First-principles data

Mg3HgTe4 (I-42m), (102) surface by r2SCAN => surface energy 0.32 J/m2
D019 Co3Pt (P6_3/mmc, hexagonal), (10-11) face by r2SCAN => surface energy 2.36 J/m2
Ag2CdSiTe4 (I-42m), (001) surface by r2SCAN+rVV10 (remark: may be polar) => surface energy 0.86 J/m2
Cd2Sn2Sb3P (C2), (111) surface by r2SCAN => surface energy 0.44 J/m2
ordered AgGa0.5Al0.5Te2 (I-4, tetragonal), (101) face by r2SCAN+rVV10 => surface energy 0.43 J/m2
Sc2MoO6 (P321, trigonal), (11-21) face by r2SCAN => surface energy 0.95 J/m2
Sc3TaCo4 (P4/mmm, tetragonal), (103) face by r2SCAN => surface energy 2.24 J/m2
Sr2Fe3Sb(PO4)6 (R3, rhombohedral), (01-12) face by r2SCAN+U+rVV10 (remark: may be polar) => surface energy 1.05 J/m2